DFT results

Compound, Space group, Functional, E_form [eV atom⁻¹]
Hf2TiAu, #123, r2SCAN, -0.28
Sc5Mg2RuRh2, P4/mbm, r2SCAN, -0.52
Ca2EuCu2O4Cl2, #139, r²SCAN+U, -2.28
SrLaMn2O6, Imm2, r²SCAN+U, -2.80
Ni3Cu4Ge2, #189, r2SCAN, -0.05
CsGaBr4, #62, r²SCAN+rVV10, -1.41
K6HBr5, #12, r²SCAN+rVV10, -1.68
Na3AgH4, #31, r2SCAN, -0.17
Na2AgPaS4, #10, r2SCAN, -1.39
RbCu2F4, #15, r²SCAN+U, -2.01
Ta2Co2RuIrZn2, P-4m2, r2SCAN, -0.37
Tl2ThBr4Cl2, #12, r²SCAN+rVV10, -1.66
SrEuAmNbO6, P-1, r2SCAN, -3.19
EuSe2O5, #2, r2SCAN, -1.59
MnRhGa2, P4/mmm, r2SCAN, -0.43
Sr3Fe2GeO9, #164, r²SCAN+U, -2.33